First-principles data

Compound & Space group & System & Theory & Result \\
\hline
YB3C3 & No. 223 & no spin & DFT (PBE) & density 4.71 g/cm3; cohesive energy 6.71 eV per atom \\
RbAg2VS4 & I-42m & - & r2SCAN meta-GGA & magnetic moment 0.00 μB per atom \\
LuGaO3 & P63/mmc & gap: HSE06, wavelength: 589, thickness: 500 & an independent-particle absorption spectrum (r2SCAN, shifted to HSE06's gap) & calculated optical absorption edge minus bandgap 0.36 eV; spread of the absorption onset energy E_onset between polarisations 0.04 eV; α at λ = 589 nm 0.00 per μm; theoretical maximum solar cell efficiency for a film 500 nm thick 0.0 %; RI at 589 nm 1.96; birefringence at 589 nm 0.025 \\
CuCoO(AsO4) & No. 15 & - & r2SCAN meta-GGA & maximum altermagnetic splitting ΔE_max 0.40 eV; average altermagnetic (AM) splitting of opposite-spin bands 0.060 eV; energy of the lowest non-altermagnetic order relative to the lowest altermagnetic order 4.7 meV per magnetic atom \\
vacancy-ordered double perovskite rubidium hexachlorostannate & No. 225 & - & DFT (PBE) & density 2.93 g/cm3; energy relative to the most stable decomposition products -98 meV atom⁻¹; cohesive energy 3.01 eV per atom \\
TiFePt2 & No. 123 & kelvin: 600 & PBEsol+DMFT at 600 K, paramagnetic & gap in the paramagnetic DMFT spectral function 0.0 eV \\
HgF3 & No. 72 & - & r2SCAN+U & magnetic moment 0.00 μB per atom \\
Rb2Pt3O4 & Fmmm & - & HSE06 hybrid DFT & V/N 18.8 Å³/atom \\